First-principles data

GW (G0W0@PBE) predicts that HfTiS2Se2 in C2 has a calculated band gap of 2.60 eV.
PBEsol predicts that monoclinic AgCrZrSe₄ in P2/m (remark: doubtful: it includes the strain energy of another functional's geometry) has a formation energy of -0.71 eV per atom.